DFT results

| Compound | Space group | Case | Method | Result |
|---|---|---|---|---|
| Hf1 Si2 V1 | Pmmm, orthorhombic | - | r²SCAN | lowest optical phonon at the zone centre (negative if imaginary) -84.86 cm⁻¹ |
| Ag2 Cu1 Sn1 | Pmm2, orthorhombic | - | SevenNet-l3i5 (machine-learned potential) | lowest optical phonon at the zone centre (negative if imaginary) 48.48 cm⁻¹ |
| Na3VO4 | I-42m | +2.4% biaxial strain in the (001) plane, other dimensions held | GGA-PBE | lowest optical phonon at the zone centre (negative if imaginary) 141.6 cm⁻¹; mean electronic relative permittivity 2.610; long-wavelength refractive index (mean over directions) 1.615; birefringence (extraordinary less ordinary index) -0.005 |
| Na1 O2 Sb1 | P4mm, tetragonal | - | GGA-PBEsol | lowest optical phonon at the zone centre (negative if imaginary) 187.5 cm⁻¹ |
| Co2 Ni1 | Cm, monoclinic | - | PET-OMat-S (machine-learned potential) | lowest optical phonon at the zone centre (negative if imaginary) 150.5 cm⁻¹ |
| ordered TiSi₀.₅Ge₀.₅ | P6̄m2, hexagonal | -2.4% biaxial (0001) strain at constant perpendicular cell length | optB88-vdW | lowest optical phonon at the zone centre (negative if imaginary) 186.3 cm⁻¹ |
| ordered AlAs₀.₅P₀.₅ | R3m, rhombohedral | - | MACE-MPA-0+D3(BJ) (machine-learned potential) | lowest optical phonon at the zone centre (negative if imaginary) 91.25 cm⁻¹ |
| ordered In₀.₇₅Al₀.₂₅P₀.₅Sb₀.₅ | R3m, rhombohedral | - | GGA-PBEsol | lowest optical phonon at the zone centre (negative if imaginary) 27.14 cm⁻¹ |
| VGe2 | I4/mmm | at 3 GPa | PET-OMAD-S (machine-learned potential) | lowest optical phonon at the zone centre (negative if imaginary) 177.8 cm⁻¹ |
| Na6CSe | P-6m2 | - | MACE-MPA-0 (machine-learned potential) | lowest optical phonon at the zone centre (negative if imaginary) -61.04 cm⁻¹ |
| ordered K₀.₅Na₀.₅I | R3̄m, rhombohedral | -1.5% (0001) biaxial strain | PET-MAD-S 1.6 (machine-learned potential) | lowest optical phonon at the zone centre (negative if imaginary) 54.91 cm⁻¹ |
| tetragonal YOCl | - | under +3.38% shear between [001] and [100] | r²SCAN | lowest optical phonon at the zone centre (negative if imaginary) 97.71 cm⁻¹; mean electronic relative permittivity 3.978; long-wavelength refractive index (mean over directions) 1.994 |
| C5 Si2 Sn1 | P3m1, trigonal | - | GFN1-xTB (tight binding) | lowest optical phonon at the zone centre (negative if imaginary) 70.59 cm⁻¹ |
| Co2 Rh1 Ta1 | P4/mmm, tetragonal | +0.75% (100) biaxial strain | PET-OMat-S (machine-learned potential) | lowest optical phonon at the zone centre (negative if imaginary) 130.1 cm⁻¹ |
| Ca1 O6 Pb1 Ti2 | I4̄2m, tetragonal | - | SevenNet-0 (machine-learned potential) | lowest optical phonon at the zone centre (negative if imaginary) -135.3 cm⁻¹ |
| ZnS | P6422 | - | PET-MAD-S 1.6 (machine-learned potential) | lowest optical phonon at the zone centre (negative if imaginary) 65.43 cm⁻¹ |